Compound  Symmetry  System  Method  Remark  Result
monoclinic Na₄Ni₃Pd₃  Cm, No. 8  -  HISS  doubtful: the cell isn't fully relaxed  computed electronic band gap 0.00 eV
cubic InNbO₄  F-43m, No. 216  -  r2SCAN+D3(BJ)-ATM  -  computed smallest direct gap 5.030 eV
monoclinic Zr₄Co₄ZnAg  C2/m, No. 12  -  SOGGA  -  DOS near EF (about ±0.4 eV) 0.922 states/eV per atom; energy of mixing ΔE_mix (reference states: Zr₂Co₂Ag and Zr₂Co₂Zn, both in space group Immm) -0.795 meV/atom
monoclinic VPd  P2/m, No. 10  -  r2SCAN+rVV10  -  V/N 13.7 Å³/atom
Hf2Si  I4/mcm  +2.4% biaxial strain in the (001) plane, other dimensions held  BEEF-vdW  -  lowest zone-center optical phonon frequency (negative if imaginary) 101.2 cm^-1
triclinic Cd₂Zn₄SeS₅  P1, No. 1  +3% uniaxial strain along [001], other dimensions held  DFT-PBEsol  -  strain energy 6.667 meV/atom; uniaxial stress (tension positive) 3.276 GPa
tetragonal TiZn₅Sb  P4/mmm, No. 123  -  DFT-PBEsol  without LO-TO splitting  highest-frequency Γ mode without LO–TO splitting 257 cm^-1
tetragonal ZnTiPt₆  P4/mmm, No. 123  -  r2SCAN-L  -  V/N 15.2 Å³/atom